Computed values

Q: What does r²SCAN+rVV10 give for Zr2Ag [I4/mmm]?
A: The surface energy of the lowest termination of the easiest face is 1.43 J/m² and the work function of the lowest termination of the easiest face is 3.93 eV.

Task: estimate the DFT (PBEsol) result for ordered In0.5Al0.5Bi [No. 122].
Answer: energy of formation 0.08 eV/atom

Task: estimate the GW (G₀W₀@r²SCAN) result for YGaTeO6 [P-31c] (start: r²SCAN).
Answer: theoretical band gap 6.09 eV

Task: estimate the r2SCAN meta-GGA result for Ca2Rh3Zn (10-11) [No. 166] (remark: on (10−11), nearest to Rh).
Answer: barrier to splitting gaseous N2 in r2SCAN 0.87 eV, barrier to splitting adsorbed N2 in r2SCAN 2.36 eV, transition-state energy for splitting N2 in r2SCAN 0.87 eV and energy of N2's fragments side by side in r2SCAN 0.21 eV